| compound | space group | case | functional | remark | result |
|---|---|---|---|---|---|
| trigonal HgZn5S5Se | P3m1 | -0.8% uniaxial deformation along [0001] | AM05 | - | theoretical smallest direct gap 1.008 eV |
| Mg2PtAl | P63/mmc | - | PET-OMat-S (machine-learned potential) | without LO-TO splitting | top optical phonon 329 cm⁻¹ |